1. ScBr3·CH3CH(CH3)OH adduct preceding gas-phase protolysis to Sc(CH3CH(CH3)O)Br2 and HBr, singlet state: r2SCAN-D4//ωB97X-D3(BJ) (remark: not checked against measurements) enthalpy at 298 K relative to the separated reactants -150.6 kJ/mol
2. the reactant complex of the gas-phase abstraction WOF4 + GeH3 → WOF3 + GeH3F, doublet: PBE0-D3(BJ)//ωB97X-D3(BJ) (remark: not checked against measurements; strong spin-orbit coupling is left out) enthalpy at 298 K relative to the separated reactants -21.5 kJ/mol